Calculated properties

- Ga$_2$IClBr$_4$ [P1, #1]: rev-vdW-DF2 m$_e$* 0.94 m₀